Simulation summary

crystal; symmetry; functional; remark; result
Be2PtBr8; C2/m; r2SCAN+rVV10; -; "mean Bader charge (Be) 1.68 e; mean Bader charge (Pt) 0.62 e; mean Bader charge (Br) -0.50 e"
Pd₄Cu₃Ga₂; #164; DFT (r2SCAN); metallic, and in good metals electrons carry most of the heat; "bulk over shear modulus 3.21; longitudinal sound speed 4.84 km/s; transverse sound speed 2.27 km/s; mean sound speed 2.55 km/s; Debye temperature 319 K; minimum lattice thermal conductivity 0.92 W/(m K)"
V5W3; Cmmm; DFT (r2SCAN); -; "absorption of a small sphere in water (400 to 700 nm) 11 μm²/μm³; absorption of a small sphere in water (700 to 1350 nm) 4.9 μm²/μm³"
Hf₂NbGa; #123; DFT (r2SCAN); -; "unscreened plasma energy of free electrons 4.82 eV; least unscreened plasma energy over polarisations 3.18 eV; lowest plasmon 18.05 eV; sunlight absorbed by an opaque piece 43 %; daylight through a 10 nm film 25 %; width of hyperbolic range 0.00 eV"